Computed values

Crystal	Space group	System	Functional	Remark	Surface energy [J/m2]	expt.
(110)-oriented fcc Al surface	-	8.5 Å film	r²SCAN	doubtful: it includes the strain energy of another functional's geometry	1.14	Al (Fm-3m): mean surface energy = 0.98 J/m² (solid-vapor surface)
RuNiSi4	P4/mmm	(101) surface, 12.7 Å film	GGA-PBEsol	-	1.16	-
ilmenite CdSnO3	R-3	(11-20) surface, 5.5 Å film	r2SCAN+D3(BJ)	doubtful: it includes the strain energy of another functional's geometry	1.40	-
(0001)-oriented trigonal RuCo2 surface	P-3m1, trigonal	12.2 Å film	SevenNet-l3i5 (machine-learned potential)	not the ground state	3.72	-
(100)-oriented tetragonal YInN2 surface	P4/nmm, tetragonal	8.6 Å film	GGA-PBE	-	1.76	-
rhombohedral BiAlO3	R3c	(11-20) surface, 10.7 Å film	GGA-PBEsol	-	1.34	-
(10-10)-oriented anti-NiAs-type NbN surface	-	5.2 Å film	LDA	doubtful: it includes the strain energy of another functional's geometry	2.78	-
(010)-oriented monoclinic CSi2N4 surface	P21/m, monoclinic	5.5 Å film	GGA-PBEsol	-	1.04	-
(100)-oriented tetragonal HfNi2Si2 surface	I4/mmm, tetragonal	3.8 Å film	GGA-PBE	-	2.02	-
TiW	Cmmm	(010) surface, 9.0 Å film	r2SCAN+rVV10	doubtful: it includes the strain energy of another functional's geometry	2.91	-
In2GaAs3	Imm2	(100) surface, 6.4 Å film	PET-MAD-S 1.6+D3(BJ) (machine-learned potential)	-	0.76	-
hcp Au	P63/mmc	(10-10) surface, 20.2 Å film	EAM (force field)	-	1.28	Au (fcc, Fm-3m): mean surface energy = 1.4 J/m²